Simulation summary

| crystal | space group | system | theory | remark | result |
|---|---|---|---|---|---|
| Sn₂FeLiO₆(001) | C2/c | t_film = 11.0 Å | r2SCAN+rVV10 | not the ground state; doubtful: the result may have an error that comes from the set-up or the analysis | largest atomic spin magnetic moment 3.991 Bohr magnetons |
| AlGa₆P₃As₄ | Imm2 | neutral Al-on-P antisite defect (site 3 of 3), relative to the pure elements, supercell of 28 atoms | WC | doubtful: it includes the strain energy of another functional's geometry | formation energy 2.72 eV |
| InAl₃Br₁₂ | C2 | - | PET-OMat-S+D3(BJ) (machine-learned potential) | - | E_f -1.32 eV per atom |
| FeNiGe | P63/mmc | (11-20) surface, 8.0 Å film | PBEsol+DMFT | not the ground state | max. long-lived d moment (PM state) 2.285 Bohr magnetons; largest instantaneous d-shell magnetic moment 2.576 Bohr magnetons |
| Ta₂TiHfGe₂ | I4mm | - | r2SCAN+SOC | - | computed band gap E_g 0.00 eV |
| CdIn2O4 | I41/amd | Li substituting for In, 1 in 8 | r²SCAN | - | unit-cell parameter a 6.473 Å; lattice constant c 9.144 Å; average nearest-neighbor distance at the 6-coordinate dopant site 2.190 Å; ΔV/V (per-atom volumes) -1.645 % |
| AlNiScN(101) | P4/nmm | t_film = 9.4 Å | HSE06 | - | workfunction 3.73 eV |
| Al2Se5 | C2/m | sheet, 2 layers | PET-OMAD-S+D3(BJ) (machine-learned potential) | - | cleavage energy E_cl 0.52 J/m2 |
| Ga₄V₂Er(101) | I4/mmm | t_film = 4.0 Å | r²SCAN | - | density of electronic states g(E) within roughly 0.2 eV on either side of the Fermi level 0.659 states/eV per atom; spin polarization near E_F -9.20 %; largest atomic spin magnetic moment 2.963 Bohr magnetons |
| NiPt₂Y₃ | P2₁/m | neutral missing Y atom (next to 2 Ni and 5 Pt), simulation box of 24 atoms | r²SCAN | - | density of electronic states g(E) within roughly 0.4 eV on either side of the Fermi level 0.595 states/eV per atom |
| Fe₄MnSc | F4̄3m | substitutional Mo on the Fe site, x_Mo = 6.25% | r²SCAN | doubtful | unit-cell parameter a 6.939 Å; average nearest-neighbor distance at the 6-coordinate dopant site 2.473 Å; ΔV/V (per-atom volumes) -0.564 % |
| Li₅NBr₂ | Immm | - | PBEsol | - | E_f -1.06 eV per atom |
| K2NaGaAs2 | - | (010) film, about 7 Å thick | PBEsol+D3(BJ) | - | valence band maximum below the vacuum level 2.26 eV |
| Al2TaNbO8 | Cm | neutral O vacancy (site 7 of 8), 36-atom cell, from the pure elements | PBEsol | - | formation energy 6.58 eV |
| Co₇Ti₄Ge₆ | Im3̄m | - | PBEsol+DMFT | - | max. long-lived d moment (PM state) 0.152 Bohr magnetons; largest instantaneous d-shell magnetic moment 1.611 Bohr magnetons |
| NiPdGe | P31m | substitutional Ga on the Ge site (next to 6 Ni and 3 Pd), sublattice concentration 1/9 | HISS | - | density of electronic states g(E) within roughly 0.4 eV on either side of the Fermi level 0.221 states/eV per atom |
| AlCuPd₂ | Pmmm | - | HSE06 | - | density of electronic states g(E) within roughly 0.4 eV on either side of the Fermi level 0.230 states/eV per atom |
| Tl₂AgPdCl₆ | Fm3̄m | neutral Tl-on-Ag antisite defect, simulation box of 40 atoms | r²SCAN | - | mean radial displacement of the defect's first coordination shell (positive outward) 0.042 Å; maximum atomic displacement in the host lattice 0.104 Å |
| CuAu₃ | Pm3̄m | substitutional Zn on the Au site, sublattice concentration 1/24 | r²SCAN | - | ΔE_sub -0.44 eV |
| Sn₂TaS₃Se₃ | P3m1 | substitutional As on the Se site (site 1 of 3), sublattice concentration 1/12 | rVV10 | - | density of electronic states g(E) within roughly 0.4 eV on either side of the Fermi level 0.331 states/eV per atom |
| AgAu3Hg4S4 | P-1 | - | r²SCAN | - | conduction-band effective mass 0.27 m0 |
| CaMgTaN3 | P21/m | neutral N vacancy (next to 3 Ca and 3 Ta), 24-atom cell, from the pure elements | r²SCAN | - | formation energy 4.03 eV |
| Hg2Al3GaSe4 | Cm | - | PET-MAD-S 1.6 (machine-learned potential) | - | B_0 18 GPa |
| BiGaSe3 | P21/m | (010) surface, 3.9 Å film | r²SCAN | - | valence band maximum below the vacuum level 6.09 eV |
| CaV₂O₆ (calcium metavanadate) | C2/c | (001) surface, t_film = 5.6 Å | PBEsol | - | CBM depth below vacuum 5.52 eV |
| CdNaRbO₂ | - | thin (001)-oriented layer, thickness ≈ 7 Å, indices referred to the ordered cell, Cs substituted for the outermost Rb | PBEsol | - | CBM depth below vacuum 2.09 eV |
| wurtzite InAs | P63mc | Cr substituting for In, 1 in 18 | AM05 | doubtful: it includes the strain energy of another functional's geometry | ΔE_sub 1.83 eV |
| Ca8N4Se | I-4m2 | neutral Ca interstitial, 26-atom cell, from the pure elements | LDA | doubtful: it includes the strain energy of another functional's geometry | formation energy 0.75 eV |
| NiCo₃W₃NbGe₄ | Pm | - | r2SCAN+rVV10 | - | E_f -0.08 eV per atom |
| Mo3Ni | Pm-3n | - | r2SCAN+rVV10 | - | density of electronic states g(E) within roughly 0.4 eV on either side of the Fermi level 1.041 states/eV per atom |
| InPd₄Sc₂Y(101̄0) | R3̄m | t_film = 5.4 Å | r²SCAN | - | nearest-neighbor distance averaged over all atoms 2.674 Å; geometric slab thickness excluding atomic radii 4.305 Å; smallest interatomic separation 2.546 Å |
| AlGaZnS₄ | I4̄ | - | DD-PBE0 | - | computed maximum gap around the Fermi energy 4.341 eV; computed HOMO-LUMO energy gap ΔE_HL 4.341 eV |